Simulation summary

MgTi5Ir6 in Immm by DFT-r2SCAN => average volume per atom 14.9 Å³ per atom
La2Pd3Zn4In in P-4m2 by DFT-r2SCAN => average volume per atom 20.1 Å³ per atom
ErMo(CN)8·4H2O in P4/nmm by r²SCAN+rVV10 => average volume per atom 13.8 Å³ per atom
Pd2Pt3B2 in C2/m by DFT-r2SCAN => average volume per atom 13.0 Å³ per atom